Zr₄AsN₂S (P6̄m2, No. 187), neutral native S interstitial, 32-atom cell, chemical potentials of the pure elements | GGA-PBEsol | formation energy 3.16 eV
MgPdAuZn (F4̄3m, No. 216) | r²SCAN | formation energy -0.54 eV/atom
(001)-oriented ScGa₂AlO₆ surface (C2/c, No. 15), 10.3 Å thick | GGA-PBEsol | ionization energy 6.58 eV
UPO4Cl (Cmcm) | HSE12s | net magnetic moment 0.29 μB/atom